* Mo2W5 [R-3m, #166], on the lattice of Ti2W5: DFT (PBEsol) calculated band gap 0.00 eV
* PbSe2 [Pa-3, #205], +2.4% biaxial strain in the (111) plane: DD-RSH-CAM calculated band gap 0.92 eV
* Sr2Ga2Al [Immm, #71]: HSE12s calculated band gap 0.00 eV
* Y2LiSn [P4/mmm]: DFT (PBEsol) calculated band gap 0.00 eV
* Sr4NiPtCu2P4 [Imm2, #44], -1% biaxial strain in the (001) plane: r2SCAN meta-GGA calculated band gap 0.00 eV
* Zr2As [I4/mmm, #139], +2% uniaxial strain along [001]: DFT-LDA calculated band gap 0.00 eV
* ordered MgVI1.5Br2.5 [Cm, #8]: HSE06+D3(BJ) (remark: not the ground state) calculated band gap 3.63 eV
* Pt2AgIn [P4/mmm, #123]: HSE06 hybrid DFT calculated band gap 0.00 eV
* PdAlO2 [R-3m, #166]: HSE06 hybrid DFT calculated band gap 0.00 eV
* Na2InYI6 [R3, #146], on the lattice of Na2InBiI6: r²SCAN+D3(BJ) calculated band gap 2.77 eV
* GaBP2 [P-4m2, #115], -1.6% uniaxial strain along [100]: HSE06 hybrid DFT calculated band gap 0.98 eV
* PbCdSn2Se4 [Pmmm, #47], +3.38% shear strain between [100] and [010]: sX-LDA calculated band gap 0.00 eV